First-principles data

Formula  Case  Theory  Shortest Fe-C distance (center to ligand) [Å]  Longest Fe-C distance (center to ligand) [Å]  Fe-N distance (center to ligand) [Å]  Smallest C-Fe-C angle [degrees]  Largest C-Fe-C angle [degrees]  Smallest C-Fe-N angle [degrees]
gaseous Fe(CO)4(N2)  name: tetracarbonyl(dinitrogen)iron  ωB97X-D3(BJ)  1.789  1.817  1.928  89  120  91